At the r2SCAN+rVV10//rev-vdW-DF2 level, the surface step CH3OH* + Br* → CH3O* + HBr* on an Mo(321) slab carrying 6.3 preadsorbed Br atoms per nm² (periodic surface cell of 1.11 square nanometres) (remark: not checked against measurements) shows an energy change of the surface reaction, each species adsorbed on its own of 0.81 eV.
At the rev-vdW-DF2 level, the reaction CHOH* → COH* + H* on Si/Ti-terminated C54-TiSi2(131) (axes a < b < c) (remark: not checked against measurements) shows an energy change of the surface reaction, each species adsorbed on its own of 0.33 eV.
At the rev-vdW-DF2//r2SCAN+rVV10 level, the reaction SiH2Cl* → SiH2* + Cl* (decomposition of an adsorbed fragment; the group's Cl moves to a surface Si atom that is three or more bonds from its site, and its Si atom bonds to a surface Si atom that is two bonds from its site) at the two atoms of one dimer (Si-SiH2Cl and Si-Cl) on otherwise adsorbate-free Si(001)-2×1 at +1.5% in-plane strain (2.44 nm² simulation cell) (remark: not checked against measurements; the reference surface relaxed to a lower form) shows a reaction energy to the product, at the best site found of -0.65 eV.
At the rev-vdW-DF2 level, the reaction CH2C(O)CHCHCHC* + O* → CH2C(O)CCHCHC* + OH* on Pt(111) (remark: not checked against measurements) shows an energy change of the surface reaction, each species adsorbed on its own of 0.15 eV.
At the HSE06-D3(BJ)//r2SCAN+rVV10 level, the etch step (*N)2Si(OH)2 + H2O(g) → (*N)Si(OH)3 + *NH (H2O breaking the Si-N back bond, with a neighbouring group of the surface as the proton's relay; once the site has reacted with 1 H2O) on amorphous Si3N4 substrate covered with NH2 at 4.3 per nm² and NH at 4.3 per nm² (site: Si, initial bonds: O 1.65 Å, O 1.66 Å, N 1.74 Å, N 1.74 Å, bond broken: 1.74 Å, cell area: 1.16 nm²) (remark: not checked against measurements; its edge-sharing tetrahedra may be unusually reactive; one patch of a glass that a learned potential made; one site of one small amorphous model; the surface is metastable, as it has a lower form) shows a product energy relative to the separated reactants of -0.94 eV.
According to rev-vdW-DF2, the reaction Ru(acac)2* → Ru(acac)* + acac* on Al/Ru-terminated RuAl(110) (acac: acetylacetonate) (remark: this method puts whole depositions too far uphill) has an energy change of the surface reaction, each species adsorbed on its own of -0.31 eV.
According to rev-vdW-DF2//r2SCAN+rVV10, the reaction InMe2* → InMe* + Me* (further dissociation; following InMe3 → InMe2* + Me*; the grafted In is bonded to one N of the surface) on bare TiN(100) (1.16 nm² cell) (remark: not checked against measurements; its electronic state is in doubt; the reference surface relaxed to a lower form) has a ΔE_rxn of 0.00 eV.
According to optB88-vdW//rev-vdW-DF2, ZrCl3* dissociation to ZrCl2* + Cl* on the (110) face of Al-terminated D0₂₃ (ZrAl3-type) ZrAl3 (remark: this method puts whole depositions too far uphill) has an energy change of the surface reaction, each species adsorbed on its own of -0.16 eV.
According to optB88-vdW//rev-vdW-DF2, SiH2F(ads) → SiHF(ads) + H(ads) on NiSi(010) (Ni/Si termination, b < a < c) (remark: not checked against measurements; a bond is so stretched that an adsorbate may be little more than its pieces) has an energy change of the surface reaction, each species adsorbed on its own of -0.61 eV.
According to optB88-vdW//rev-vdW-DF2, the reaction HfCp2Cl2* → Hf(cyclo[CCHCHCHCH])CpCl2* + H* on Hf/N-terminated HfN(100) (remark: this method puts whole depositions too far uphill) has an energy change of the surface reaction, each species adsorbed on its own of -1.86 eV.
According to rev-vdW-DF2 on r2SCAN+rVV10 geometries, the reaction Si-C + HCl → Si-Cl + H-C of one molecule with one Si-C bond in a-SiC:H with 42 at.% H (modeled as Si40C44H60) (single Si–C bond (1.88 Å) chosen for a low TS energy, attacked Si with 3 C and 1 Si neighbours, leaving C with 2 H and 2 Si neighbours at angles of 111°, 111° and 112° to the bond) (remark: the same calculation in r2SCAN+rVV10 missed its lab check on reaction energies; the glass is a bond-switching model) has an energy of reaction from the separated gas molecule and glass, negative when energetically favored of -0.62 eV.
At the r2SCAN+rVV10//rev-vdW-DF2 level, CH3CHCH(a) → CH2CHCH(a) + H(a) on the Rh(100) facet (remark: not checked against measurements) shows an energy change of the surface reaction, each species adsorbed on its own of -0.48 eV.
According to optB88-vdW//rev-vdW-DF2, the reaction cyclo[CH2CH2CH2CH2CH]* → cyclo[CH2CH2CH2CHCH]* + H* on Ir(100) (remark: not checked against measurements) has an energy change of the surface reaction, each species adsorbed on its own of -0.60 eV.
According to RPBE//rev-vdW-DF2, the reaction HCl* → Cl* + H* on Al/Cu-terminated θ-CuAl2(101) (remark: not checked against measurements) has an energy change of the surface reaction, each species adsorbed on its own of -1.42 eV.
At the RPBE//rev-vdW-DF2 level, the reaction AlH2(Me-amd)* → AlH2* + Me-amd* on Al-terminated Ni2Al3(10-11) (Me-amd: N,N'-dimethylacetamidinate) (remark: this method puts whole depositions too far uphill) shows an energy change of the surface reaction, each species adsorbed on its own of -0.48 eV.
According to HSE06-D3(BJ)//r2SCAN+rVV10, the etch step (*Si)SiCl3 → *SiCl + SiCl2(g) (SiCl2 leaving; once the site has reacted with 2 HCl) on (2×1)-reconstructed Si0.5Ge0.5(100) surface with each dimer atom terminated by one chlorine atom (Si centre, initial d(Si–Cl) = 2.04, 2.04, 2.04 Å, d(Si–Si) = 2.38 Å, breaking the bonds initially 2.04 and 2.38 Å long, 1.22 nm² cell) (remark: r2SCAN+rVV10 missed its lab check on desorption; includes the strain of a crowded layer; may include the relief of strain in an etched pit; one random arrangement of the alloy) has a reaction energy to separated products of 1.68 eV and an energy required to desorb the volatile reaction product of 0.44 eV.
According to r2SCAN+rVV10//rev-vdW-DF2, the reaction Sc(Me-amd)Cp2* → ScCp2* + Me-amd* on Sc/Si-terminated ScSi(010) (axes c < a < b) (Me-amd: N,N'-dimethylacetamidinate) (remark: this method puts whole depositions too far uphill; an adsorbate's ring lies on the surface, and has nearly left its metal) has an energy change of the surface reaction, each species adsorbed on its own of -0.22 eV.
At the PBE0-D3(BJ) on r2SCAN+rVV10 geometries level, the reaction Si-N + HCl → Si-Cl + H-N of one molecule with one Si-N bond in Si2N2O in non-crystalline form (arithmetic mean across 3 typical bonds) (remark: the same calculation in r2SCAN+rVV10 missed its lab check on reaction energies; a learned potential made the glass; many such bonds gave no path; at some sites the attacked bond doesn't fully break) shows an energy of reaction from the separated gas molecule and glass, negative when energetically favored of 1.02 eV.
At the r2SCAN+rVV10//rev-vdW-DF2 level, SiH2I2(ads) → SiH2I(ads) + I(ads) on Si-terminated CoSi2(111), iPr-amd-precovered at 1.3 nm⁻² (1.49 nm² cell, iPr-amd: N,N'-diisopropylacetamidinate) (remark: not checked against measurements) shows an energy change of the surface reaction, each species adsorbed on its own of -1.78 eV.
According to optB88-vdW//rev-vdW-DF2, splitting of chemisorbed MoOI into adsorbed MoI and an oxygen adatom on Si-terminated Mo5Si3(110) (remark: this method puts whole depositions too far uphill) has an energy change of the surface reaction, each species adsorbed on its own of -0.08 eV.
According to HSE06-D3(BJ)//r2SCAN+rVV10 with a ωB97M-V cluster correction, the reaction Al-O-H* + Zr(NMe2)4 → Al-O-Zr(NMe2)3* + HNMe2 (next cycle's ligand exchange; following O-H* + AlMe3 → O-AlMe2* + CH4 and then O-AlMe2* + H2O → O-AlMe(OH)* + CH4 and then O-AlMe(OH)* + H2O → O-Al(OH)2* + CH4; the grafted Al is bonded to one O and one OH of the surface) on α-cristobalite SiO2(101) with 4.9 single silanols per nm² (1.63 nm² cell) (remark: not checked against measurements; other bonds change too; the starting surface has a lower form) has an energy of reaction ΔE_r (reactants and products both separated) of -1.26 eV, a ΔE (separated reactants → adsorbed products, before desorption) of -3.12 eV and an energy cost of releasing the product molecule from the surface into the gas phase of 1.86 eV.
According to optB88-vdW//rev-vdW-DF2, the elementary step cyclo[C(CH3)CH2CH2CH2CH2]* → cyclo[C(CH3)CH2CH2CH2CH]* + H* on Si-terminated HfSi (210), axes b < c < a (remark: not checked against measurements) has an energy change of the surface reaction, each species adsorbed on its own of -0.03 eV.
At the RPBE//r2SCAN+rVV10 level, the etch step *ZrCl2 + HCl(g) → *ZrCl2-Cl + H (on 1 O), where Cl is shared with Zr (HCl splitting its H-Cl bond; once the site has reacted with 2 HCl) on bare (001) surface of monoclinic ZrO2 (lateral cell size: 1.07 nm²) (remark: not checked against measurements; the surface is metastable, as it has a lower form) shows a product energy relative to the separated reactants of -0.33 eV and an energy of the same dissociation relative to the separated reactants, product in its lowest-energy structure found even if bonded otherwise than in the equation of -0.49 eV.
According to rev-vdW-DF2//r2SCAN+rVV10, the etch step (*Ge)SiF3 → *GeF + SiF2(g) (SiF2 leaving) on hydrogen-terminated germanium (111) with one Ge-H bond per top-layer atom (lateral cell size: 1.25 nm²) (remark: not checked against measurements) has an energy of reaction to the adsorbed products, before desorption of 2.35 eV.